[HSE06 hybrid DFT] 4H-silicon carbide, F on the C site neighboring the Si vacancy, lowest formation energy configuration for each q (remark: it may have changed its form; not checked against measurements): ΔE_form (+2% biaxial strain, (001) plane, q = -1, E_F at VBM) = -439 meV
[HSE06 hybrid DFT] HZO in Pc, monoclinic, C on the O site neighboring Si on the Hf site, atomically ordered alloy, global-minimum geometry for each charge state q (remark: it may have changed its form; not checked against measurements): ΔE_form (+2% biaxial strain, (001) plane, q = +2, E_F at VBM) = -84 meV